BSiPN4 (No. 146) by hybrid DFT (HSE06) → theoretical energy band gap 5.64 eV
Mn2RhIn (No. 216) by mBEEF (remark: not the ground state) → volume per atom 15.8 A^3/atom
W3VSi2C6 (No. 156), P = 5 GPa by hybrid DFT (HSE06) → volume per atom 11.4 A^3/atom
CsLiMnTe2 (No. 119) by LAK (remark: not the ground state) → theoretical energy band gap 1.60 eV
Lu4Se3O4 (No. 38) by PBEsol0 (remark: doubtful: the k-mesh, or the interpolation on it, may be too coarse) → theoretical energy band gap 2.58 eV
Be2HgSSe2 (No. 36) by DFT (r2SCAN) → volume per atom 19.5 A^3/atom
Ba2TiMnO6 (No. 225) by DFT-PBEsol (remark: not the ground state; doubtful) → m_e* 0.58 m_e
GaAl4As5 (I-4m2) by SCAN (remark: doubtful) → m_e* 0.32 m_e
Na2InGaTe4 (No. 121) by DFT-PBEsol (remark: doubtful) → static relative permittivity 9.5
AgGaCl3Br (P1), +2% uniaxial strain along [100] by DFT (LDA) (remark: doubtful: it relaxed to a cell whose proportions differ from the given one's by over 8%) → strain energy per atom 0.143 meV per atom, uniaxial tensile stress (negative in compression) 0.121 GPa
GeSn9 (No. 160), (0001) plane strained biaxially by -1.5% by SevenNet-l3i5 (machine-learned potential) → min. optical phonon freq. at Γ (imag. as negative) 17.33 cm^-1
PbCdBr2I2 (No. 12) by HSE06+D3 → lattice parameter a 15.42 angstrom, b lattice parameter 4.331 angstrom, unit cell dimension c 7.614 angstrom, theoretical density 5.458 g/cc, average nearest-neighbor distance 2.927 angstrom, lattice angle β of the conventional cell 118.7 deg
Sr2Pb4Te5S (No. 12), constrained to the Sr2Sn4Te5S lattice by DD-RSH-CAM → theoretical energy band gap 1.53 eV
YRuAl (No. 189) by PBEsol+DMFT → theoretical energy band gap 0.00 eV
PdAu3N (Pm-3m) by DFT-PBEsol → density of states N(E) averaged over approximately E_F ± 0.2 eV 0.163 states/eV per atom, Hill shear modulus 33.64 GPa, Young's modulus (Voigt–Reuss–Hill average) 94.53 GPa, elastic modulus C11 241.0 GPa, elastic modulus C12 128.8 GPa, elastic modulus C44 23.56 GPa
silver gallium ditelluride (No. 160) by DFT (r2SCAN) → formation energy per atom -0.24 eV/atom; vs lab value: AgGaTe2 (I-42d): formation enthalpy = -140.2 kJ/mol
Ta2ZnAl (Amm2) by DFT (r2SCAN) → theoretical energy band gap 0.00 eV
TiCuAl (No. 194) by hybrid DFT (HSE06) → density of states N(E) averaged over approximately E_F ± 0.2 eV 0.677 states/eV per atom
Al4N3P (No. 156) by DFT-PBEsol (remark: without LO-TO splitting) → highest-frequency Γ mode without LO–TO splitting 750 cm^-1
GaAl4N5 (I-4), at 5 GPa by DFT (r2SCAN) → lattice parameter a 6.894 angstrom, unit cell dimension c 4.362 angstrom, theoretical density 3.968 g/cc, average nearest-neighbor distance 1.881 angstrom, distance from nitrogen to the closest atom in its first coordination shell 1.873 angstrom, distance from N to its farthest first-shell neighbor 1.942 angstrom
cesium bisulfide (No. 11), constrained to the CsHSe lattice by r2SCAN+D3(BJ)-ATM (remark: without LO-TO splitting) → highest-frequency Γ mode without LO–TO splitting 2660 cm^-1
MgK2ZnH2F4 (I4/mmm) by B3LYP → Hill shear modulus 24.35 GPa, Young's modulus (Voigt–Reuss–Hill average) 58.97 GPa, highest zone-center phonon frequency of the computed cell 1770 cm^-1, isotropic Poisson ratio (VRH) 0.211, isotropic aggregate V_P 4.748 km/s, v_t (polycrystal) 2.873 km/s
Y3CoAl3Si2 (No. 189) by DFT (r2SCAN) → ab-plane electron-phonon resistivity at room temperature 38.20 micro-ohm cm, c-axis electron-phonon resistivity at room temperature 29.42 micro-ohm cm, electron-phonon coupling strength λ 0.227, average distance an electron travels between collisions at room temperature 9.586 nm
CsLiMgTe2 (No. 12) by hybrid DFT (HSE06) → mean distance between the Te site and its first-shell neighbors 2.807 angstrom
barium hexafluoroiridate(IV) (No. 166), (11-20) plane strained biaxially by -0.75% by AM05+SOC → theoretical energy band gap 0.36 eV
CuGeP2 (I-42d) by PET-OMat-S (machine-learned potential) → volume per atom 19.1 A^3/atom
BaMn2NAs (No. 107) by DFT (r2SCAN) (remark: doubtful) → volume per atom 16.9 A^3/atom
CsKNb2O6 (No. 160) by DFT-PBEsol → m_e* 1.17 m_e
Sc2AsS (P63/mmc) by PET-OMat-S (machine-learned potential) → min. optical phonon freq. at Γ (imag. as negative) 80.86 cm^-1
NaCaSb (No. 216) by MS0 → theoretical smallest valence-to-conduction band gap at the same k-point 2.340 eV
wurtzite beryllium selenide by evGW0@r2SCAN → theoretical energy band gap 4.54 eV; vs lab value: BeSe (F-43m): band gap = 4.0 eV
cristobalite-type boron arsenate, (110) plane strained biaxially by +2.4% by DFT (r2SCAN) → strain energy per atom 4.870 meV per atom, average in-plane stress (tensile positive) 3.189 GPa